Calculated properties

Task: estimate the r2SCAN result for Co1 Ga1 Ni2 (I4/mmm).
Answer: magnetic moment per atom 0.6 μB per atom

Q: What does r2SCAN give for Co7 Pt6 (R-3m)?
A: The magnetic moment per atom is 1.2 μB per atom.

Q: What does r²SCAN+U give for CaCeInCl6 (P-31c)?
A: The magnetic moment per atom is 0.1 μB per atom.

Q: What does r²SCAN+rVV10 give for Tl2USnS4 (P2/m)?
A: The magnetic moment per atom is 0.0 μB per atom.